DFT results

When Ba2InGa2 (C2/c, #15) is calculated with DFT-r2SCAN, the (ρλ)_max (worst transport axis) is 52.8 ×10⁻¹⁶ Ω m². When CaCoIr (Imma, #74) is calculated with DFT-r2SCAN, the ΔEf is -0.3 eV atom⁻¹.